Calculations on Ru5Cu3Ni in Imm2 with vdW-DF3-opt1 (remark: doubtful: it includes the strain energy of another functional's geometry) yield an energy of mixing ΔE_mix (reference states: NiCu8 and NiRu8, both in space group I4/mmm) of 114.9 meV atom⁻¹.